* intermetallic Fe5Pt2Ni4Ag in Pmm2, No. 25, +2.25% shear deformation between [010] and [001]: EAM (force field) strain energy 1.571 meV per atom, shear component of the stress tensor 1.843 GPa
* intermetallic NiCu7 in C2/m, No. 12, (001) plane strained biaxially by -1.2%: DFT (LDA) V/N 10.5 Å³ per atom
* Hg3Zn3SeTe5 in P3m1, No. 156, (0001) plane strained biaxially by +1.5%: DFT-PBEsol calculated band gap 0.00 eV
* TaNb2N3 in Amm2: DFT-PBE near-Fermi-level density of states (DOS, window half-width ≈ 0.2 eV) 0.084 states/eV per atom
* TiNbN2 (titanium niobium nitride) in C2/m, No. 12: MACE-MPA-0 (machine-learned potential) incompressibility 282 GPa
* Y5N3P2 in R-3m, No. 166: DFT (LDA) density 5.471 g/cm^3, average nearest-neighbor distance 2.505 Å, unit-cell parameter a 3.567 Å, lattice constant c 45.33 Å, mean distance between the Y site and its first-shell neighbors 2.459 Å
* ordered InP0.5As0.5 in P-4m2, No. 115: rSCAN V/N 27.1 Å³ per atom
* CoZn2Sb2O8 in C2/c, No. 15: DFT-r2SCAN largest atomic spin magnetic moment 2.720 Bohr magnetons
* ZrTaSiGe in Pmm2, No. 25, (010) plane strained biaxially by -0.5%: DFT-PBEsol V/N 16.9 Å³ per atom
* AgAsF4 in Cmmm, No. 65: HSE06@PBE calculated band gap 3.00 eV
* TaNbMo2Co8 in P3m1, +1% uniaxial strain along [1-100]: DFT-r2SCAN (remark: doubtful) V/N 12.7 Å³ per atom
* Zr2Rh4AlSb in R-3m: PET-OMAD-S (machine-learned potential) V/N 16.2 Å³ per atom
* CsRbSnI6 (cesium rubidium tin iodide) in F-43m, No. 216, ε_[111] = +1.5%, uniaxial: DFT-HSE06 calculated band gap 0.72 eV
* SnHg2SeTe2 in P-3m1: PET-OMat-S (machine-learned potential) elastic stiffness constant C44 9.11 GPa, Poisson's ratio (Voigt–Reuss–Hill average) 0.385, polycrystalline P-wave velocity 2.642 km/s, polycrystalline transverse sound velocity 1.142 km/s, Debye temperature Θ_D from the average sound velocity 125.5 K
* NaCl-type AlAs: CHGNet 0.3.0 (machine-learned potential) energy relative to zinc blende 198.3 meV per atom
* Pb2SnTiO6 (lead tin titanium oxide) in I4mm, No. 107: DFT-r2SCAN V/N 13.0 Å³ per atom